Calculated properties

PbGe₅C₂ (No. 156), at 8 GPa by GFN1-xTB (tight binding) → volume 16.8 Å³/atom
Cd₃ZnS₂Se₂ (No. 6), -1.2% biaxial strain in the (001) plane by Stillinger-Weber (force field) → volume 24.5 Å³/atom
WSTe (R3m) by PBE+D3(BJ) → volume 20.6 Å³/atom
Hg2MgS2Se (I-4m2) by PBE+D3(BJ) → volume 25.7 Å³/atom